Simulation summary

Calculations on monolayer PtS₂ on monolayer GaS in antiparallel AbbA BaC stacking (sites lettered from the bottom, anions in capitals, strained to a common lattice) with LDA (remark: not checked against measurements) yield a van der Waals gap (distance between facing atomic planes) of 2.962 Å, an electrostatic potential jump from the vacuum below to the vacuum above of -120.0 mV, an interlayer shear phonon frequency with the layers treated as rigid of 15.9 cm^-1 and a rigid-layer LBM frequency of 31.1 cm^-1.
With r2SCAN+rVV10//rev-vdW-DF2, we obtain for dissociation of adsorbed SiH₂Cl into SiH₂* and Cl* on Si-terminated t-MoSi₂(112) (tetragonal) (remark: not checked against measurements) a reaction energy for separately adsorbed reactants and products of -0.54 eV.
Calculations on HfCl4 adsorbed on a full inhibitor layer of butanethiol (bound by BuSH + OH* → C4H9S* + H2O; 5.2 per nm²), less one molecule per cell, on a-InGaZnO₄ (6.9 OH/nm²) (1.16 nm² cell) with transition-state theory on r2SCAN+rVV10 (remark: not checked against measurements; one patch of a glass that a learned potential made; the slab has a lower form; with estimated vibrations) yield an activation energy of non-dissociative desorption at 250 °C (Arrhenius) of 0.98 eV, a log10(ν_des / s⁻¹) for desorption of the intact molecule at 250 °C of 19.0, a log10(k_des/s⁻¹) for molecular desorption at 150 °C of 7.4, a log10(k_des/s⁻¹) for molecular desorption at 250 °C of 9.6 and a log10(k_des/s⁻¹) for molecular desorption at 350 °C of 11.1.
Calculations on ZrCl4 adsorbed on AlN(0001), with NH2 on three in four of the top Al atoms and NH3 on the rest (coverage 1.00 per nm², intact) with rev-vdW-DF2//r2SCAN+rVV10 (remark: not checked against measurements; the slab has an unscreened polarization field) yield a ΔE_ads (negative means binding) of -1.38 eV.